Calculations on B5N3PAs [Imm2, No. 44] with r2SCAN yield a cell volume per atom of 8.3 Å^3/atom.
Calculations on MgCdSe2 [I41/amd] with LDA yield a cell volume per atom of 21.0 Å^3/atom.
With r2SCAN, we obtain for KCdSbI5Br [P1] a cell volume per atom of 42.9 Å^3/atom.
Calculations on Cd3SnSe4 [I-42m, No. 121] (under uniaxial strain of +2% in the [100] direction) with r2SCAN yield a cell volume per atom of 31.1 Å^3/atom.
With r2SCAN+D3(BJ), we obtain for Rh2CdZn3 [Cmmm, No. 65] a cell volume per atom of 14.2 Å^3/atom.
With MACE-MPA-0 (machine-learned potential), we obtain for Ba4Cd [P-1, No. 2] a cell volume per atom of 52.6 Å^3/atom.
With SCAN+rVV10, we obtain for Hf2ZrSeTe5 [P3m1, No. 156] a cell volume per atom of 29.8 Å^3/atom.
With PBEsol, we obtain for AlRuAs [P4/nmm, No. 129] a cell volume per atom of 15.7 Å^3/atom.